r²SCAN gives La6Zn7 (R-3m) an interband ε2 (0.5 eV) of 121, an interband ε2 (0.75 eV) of 68, an interband ε2 (1 eV) of 54, an interband ε2 (1.25 eV) of 48, an interband ε2 (1.5 eV) of 41 and an interband ε2 (2 eV) of 23.